Calculated properties

compound, system, method, remark, quadrupole coupling C_Q of ⁶⁷Zn [MHz]
InGaZnO4 (amorphous), "Zn atom (bonded to 4 O; 3.44 Å from the defect) at an O vacancy (charge +2; the missing O was bonded to 2 Ga and 1 Zn; nearest metals Ga at 2.1 Å, Zn at 2.2 Å, Ga at 2.6 Å, Zn at 3.0 Å and In at 3.2 Å)", LAK on r2SCAN geometries, "such values missed their lab check; a learned potential made the glass; the sign means little, as η is near 1", 16.4